Calculated properties

Task: estimate the vdW-DF3-opt1 result for Ba₅Sb₂OTe (P4/mmm).
Answer: calculated lowest direct band-gap energy E_dir 0.504 eV

Task: estimate the HISS result for W₂Ru₃Ni (Cm).
Answer: N(E) within ~0.2 eV of E_F 0.629 states/eV per atom

Q: What does BLYP+D3 give for Sr₂CaNSb (Imma) (remark: doubtful: the gap is so narrow that the bands may be inverted)?
A: The m_e* is 0.13 m_0.

Q: What does DFT-PBEsol give for Ba₂Pt₆Si (C2/m)?
A: The θ_D from elastic constants is 222.6 K.